{"compound": "CsKVF7", "space_group": "P21/m", "method": "r2SCAN+U", "mass of F2 liberated in step 1 per unit mass of starting material [%]": 5.3}
{"compound": "AgCdF5", "space_group": "C2/c", "method": "r²SCAN", "mass of F2 liberated in step 1 per unit mass of starting material [%]": 6.0}
{"compound": "CsAg2F7", "space_group": "Pmc21", "method": "r²SCAN", "mass of F2 liberated in step 1 per unit mass of starting material [%]": 2.0}
{"compound": "CsCr2F11", "space_group": "I222", "method": "r2SCAN+U", "mass of F2 liberated in step 1 per unit mass of starting material [%]": 4.3}
{"compound": "K2NiF6", "space_group": "Fm-3m", "method": "r²SCAN", "mass of F2 liberated in step 1 per unit mass of starting material [%]": 15.1}
{"compound": "RbAg2F7", "space_group": "C2/c", "method": "r²SCAN", "mass of F2 liberated in step 1 per unit mass of starting material [%]": 2.2}